Calculated properties

crystal; space group; system; functional; surface energy [J/m2]
RbWCl6; R-3m; (11-20) surface, 4.7 Å film; DFT (r2SCAN); 0.06